GeSb2SeTe3, neutral Se_Sb (site 1 of 2) in a sheet, 28-site supercell / GGA-PBE (remark: doubtful: the moment doesn't fit the electron count, so bands are partly filled on this k-mesh) / calculated gap between filled and empty levels: 0.000 eV
triclinic BiSb3Se3Te3 (P1) / HSE06@PBE (remark: doubtful: the step to a band edge, which was taken from another method's bands, may not hold here) / calculated gap between filled and empty levels: 0.042 eV